First-principles data

We ran N12-SX on the (100) facet of AsCu₂GaSe₄ in I4̄2m (slab thickness = 14.2 Å) and found that its VBM depth below vacuum is 4.7 eV.
We ran r²SCAN+SOC on GeNi₅Sn in P4/mmm (remark: doubtful: the average over energy may be far from the value at the Fermi level itself, and can even change the other way) and found that its D(E) averaged from about 0.4 eV below to about 0.4 eV above EF is 0.445 states/eV per atom.